| compound | space group | system | method | remark | result |
|---|---|---|---|---|---|
| Nb2Te3 | C2/m | (100) surface, 18.6 Å film | DFT-PBEsol | - | DOS within ~0.2 eV of E_F 0.573 states/eV per atom |
| CrAl8 | I4/mmm | - | DFT-HSE06 | doubtful: it includes the strain energy of another functional's geometry | formation energy from the elements 0.0 eV/atom |
| Sc4Zn3Al | R-3m, rhombohedral | (11-20) face, 11.7 Å film | vdW-DF-C09 | - | work function φ 3.4 eV |
| Mg2YCu2Ge2 | R-3m | (11-20) surface, 8.4 Å film | DFT-PBEsol | - | work function φ 3.9 eV |
| KMnSb | P4/nmm, tetragonal | (100) face, 6.8 Å film | DFT-r2SCAN | not the ground state; doubtful | work function φ 2.4 eV |
| TaNb4CN4 | I4mm, tetragonal | V_Nb^{0} center (site 1 of 4), 50-atom cell, from the pure elements | DFT-PBEsol | - | defect formation energy 1.4 eV |
| MnBiS2Cl | Pnma | neutral Cl vacancy, 40-atom cell | DFT-HSE06 | not the ground state; doubtful: the moment doesn't fit the electron count, so bands are partly filled on this k-mesh | theoretical widest gap in the density of states around E_F 1.928 eV; theoretical HOMO-LUMO gap 0.000 eV; net μ_spin per cell 40 μB; maximum local spin moment 4.546 μB |
| SrBe2N2 | I4/mcm | - | DFT (LDA) | - | theoretical E_g 1.8 eV |
| YCu4Ga8 | C2/m, monoclinic | - | DFT-r2SCAN | - | length of lattice vector a 10.16 Å; b 8.720 Å; lattice parameter c 5.216 Å |
| LiLuSTe | P3m1, trigonal | (11-20) face, 12.2 Å film | DFT-r2SCAN | - | surface energy σ 0.6 J m⁻² |
| CaCu4P2 | R-3m, rhombohedral | - | DFT (LDA) | - | DOS within ~0.4 eV of E_F 0.188 states/eV per atom |
| In3Sn | Pm-3m, cubic | (111) face, 13.6 Å film | DFT-HSE06 | doubtful: it includes the strain energy of another functional's geometry | surface energy σ 0.4 J m⁻² |
| Hf3ZrS2Se6 | Pm, monoclinic | - | HSE06+D3 | - | theoretical E_g 1.2 eV |
| LaPd8In2 | P-1 | (010) surface, 18.5 Å film | PET-OMat-S (machine-learned potential) | - | surface energy σ 1.1 J m⁻² |
| LaCu2P2 | I4/mmm, tetragonal | - | SevenNet-l3i5 (machine-learned potential) | - | V/N 17 Å³ per atom |
| Tl2ZrBr6 | R-3 | - | rVV10 | - | formation energy from the elements -1.5 eV/atom |
| Sr2Ir2GaGe | P4mm, tetragonal | Zn_Ge center, 1 in 4 | OFR2 | - | DOS within ~0.4 eV of E_F 0.424 states/eV per atom |
| SnSb3Te6 | Cm | - | rVV10 | - | V/N 34 Å³ per atom |
| Nb5Te4 | I4/m, tetragonal | (110) face, 14.5 Å film | DFT-r2SCAN | - | theoretical E_g 0.0 eV |
| Cs2RbGaF6 | Fm-3m, cubic | (110) face, 6.5 Å film | HISS | - | theoretical direct band gap 7.771 eV |
| Tc2PdPtO8 | P-1, triclinic | - | SevenNet-0 (machine-learned potential) | - | formation energy from the elements -1.0 eV/atom |
| Nb2CrRuN2 | P4mm | neutral Ru-on-Cr antisite, 24-atom cell, from the pure elements | DFT-HSE06 | doubtful: it includes the strain energy of another functional's geometry | defect formation energy -0.4 eV |
| LaY2Pd9 | P4/mmm | Cu substituting for Pd (site 2 of 4), 1 in 18 | DFT-PBEsol | - | DOS within ~0.4 eV of E_F 0.358 states/eV per atom |
| ordered CdSe0.2Te0.8 | I-4m2, tetragonal | (100) face, 6.8 Å film | PBEsol+D3 | doubtful: it includes the strain energy of another functional's geometry | surface energy σ 0.5 J m⁻² |